Computed values

Calculations on H-passivated 4H-SiC(0001), one H per surface Si, after H→I exchange of 3.1 atoms per nm² (cell area 0.98 nm²) with r2SCAN+rVV10 (remark: on the hexagonally stacked one of this polytype's two terraces) yield a mean Bader charge before the modification (surface Si bonded to 1 I of the added atoms) of 2.87 e, a mean Bader charge after the modification (surface Si bonded to 1 I of the added atoms) of 2.72 e, a mean length of the intact back bonds to C before the modification (surface Si bonded to 1 I of the added atoms) of 1.879 Å and a mean length of the intact back bonds to C after the modification (surface Si bonded to 1 I of the added atoms) of 1.873 Å.

Calculations on hydroxylated MgO(111) with 9.8 of its 13.1 bridging OH groups per nm² replaced by F (cell area 0.92 nm²) with r2SCAN+rVV10 yield a mean Bader charge before the modification (surface Mg bonded to 2 F of the added atoms) of 1.75 e, a mean Bader charge after the modification (surface Mg bonded to 2 F of the added atoms) of 1.76 e, a mean length of the intact back bonds to O before the modification (surface Mg bonded to 2 F of the added atoms) of 2.080 Å and a mean length of the intact back bonds to O after the modification (surface Mg bonded to 2 F of the added atoms) of 2.078 Å.